Simulation summary

| Compound | Space group | System | Theory | Remark | Result | experiment |
|---|---|---|---|---|---|---|
| Ti4Zn2N(111) surface | Fd-3m | - | DFT-r2SCAN | - | specific surface energy 2.0 J/m² | - |
| Zr4NiN2 | Cmcm | - | DFT-r2SCAN | - | magnetic moment 0.0 μ_B/atom | - |
| LaNb7O12 | P2_1/c | sodium interstitial defect | the study of a defect (r²SCAN, against HSE06's band edges, with one trapped carrier's self-interaction removed) | - | formation energy of the defect with the Fermi level at mid-gap, under growth conditions that favour it 1.55 eV; formation energy of the interstitial with the Fermi level at midgap, referenced to the pure element 0.18 eV | - |
| YBi3O6 | R-3 | - | derived from HSE06, and from the study of self-trapping (r²SCAN, with the carrier's self-interaction removed), with any spin-orbit correction | - | theoretical separation of the self-trapped hole level from the CBM (any SOC correction included in the gap) 1.84 eV | - |
| LiMnTiO4 | C2/c | - | r²SCAN+U | - | largest atomic magnetic moment 3.30 μ_B; saturation magnetic polarisation J_s 0.00 T; energy of the lowest non-ferromagnetic order relative to the ferromagnetic state -16 meV per magnetic atom | - |
| eta-AuSn4(010) surface | Ccce | - | RPBE | - | adsorption energy of atomic hydrogen at the GGA-RPBE level 0.57 eV | - |
| ThAuAl2 | Cmcm | - | DFT-r2SCAN | - | ΔH_f -0.6 eV per atom | - |
| Mg7SnSb8F40 | P1 | - | DFT-r2SCAN | - | incompressibility 41 GPa | - |
| Na3BrCl2 | P-3m1 | - | DFT-r2SCAN | - | modulus of elasticity in shear 16 GPa; Young's modulus E 39 GPa | - |
| TiSn2O6 | P4_2/mnm | - | DFT-r2SCAN | - | magnetic moment 0.0 μ_B/atom | - |
| TmAgTe2 | P3m1 | (0001) surface | r²SCAN+rVV10 | may be polar | specific surface energy 0.5 J/m² | - |
| Zn3ScGaO6 | R3m | - | DFT-HSE06 | - | theoretical bandgap 3.4 eV | - |
| SrGa2O4 | P2_1/c | - | DFT-r2SCAN | - | modulus of elasticity in shear 38 GPa; Young's modulus E 98 GPa | - |
| Mg2SnSiAs4(114) surface | I-4 | - | r²SCAN+rVV10 | - | specific surface energy 0.8 J/m² | - |
| beta-B2O3 | Cmc21 | - | an optimally tuned hybrid | - | theoretical bandgap 12.7 eV | B2O3 (phase not stated): band gap 9.0 eV |
| MgHf23N12 | Pmm2 | - | DFT-r2SCAN | - | theoretical bandgap 0.0 eV | - |
| AgCu2TaS4 | P-42m | - | DFT-HSE06 | - | theoretical E_g^dir 3.44 eV; theoretical band gap with SOC 2.82 eV; ρ_calc 4.73 g/cc; E_compound − E_competing phases -7 meV/atom | - |
| Li3Pd5 | Cmmm | - | DFT-r2SCAN | - | ΔH_f -0.3 eV per atom | - |
| AgZn2InTe4 | I-4 | (102) surface | r²SCAN+rVV10 | - | specific surface energy 0.4 J/m² | - |
| MgRuGe | Pnma | - | r²SCAN+rVV10 | - | mean atomic volume 16 Å³ per atom | - |
| SrAl4O7 | C2/c | - | DFT-HSE06 | - | N_v*K* (electrons, HSE06) 1; HSE06 conduction-band effective mass in the light-mass direction 0.42 mₑ; HSE06 conduction-band effective mass in the heavy-mass direction 0.45 mₑ; smallest HSE06-calculated vertical energy difference between the electron band and the next band near the CB edge 2.46 eV; assured Fermi surface complexity factor for electrons from HSE06 1; assured electron DOS mass m_de calculated with the HSE06 hybrid functional 0.43 mₑ | - |
| Cu2InAlS4 | I-4 | - | the study of doping limits (r²SCAN+rVV10, against HSE06's band edges) | - | n-type doping limit (E_CBM − E_F) 0.508 eV; p-type Fermi-level pinning energy above the valence-band maximum -0.11 eV | - |
| chalcopyrite CuAlSe2 | I-42d | - | an optimally tuned hybrid with spin-orbit coupling | - | theoretical bandgap 2.6 eV | band gap 2.6 eV |
| LaCoGe | P4/nmm | - | DFT-r2SCAN | - | ΔH_f -0.6 eV per atom | - |